## Si$_{4}$O$_{8}$Se (No. 1)
the study of doping limits (r2SCAN, against HSE06's band edges) results
lowest Fermi level attainable by p-type doping, referenced to the VBM: -0.25 eV

## Pt$_{2}$FeV (No. 123)
r²SCAN results
magnetization M: 0.24 Bohr magnetons per atom

## Ir$_{2}$Co$_{6}$Mn (No. 162)
r²SCAN results
magnetization M: 1.75 Bohr magnetons per atom

## (1 0 1) IrMgGe surface (No. 62)
r²SCAN results
remark: on (101), with the saddle 0.72 eV below the gas
r2SCAN H$_{2}$O(g) dissociative chemisorption barrier: 0.00 eV